DFT results

According to r2SCAN+rVV10, averaged at 300 K, BiCdO2Cl (P21/m) has an average hole effective mass of 1.94 m0.

At the r2SCAN+rVV10, averaged at 300 K level, AlSbO4 (R32) (remark: or more) shows an average hole effective mass of 50.00 m0.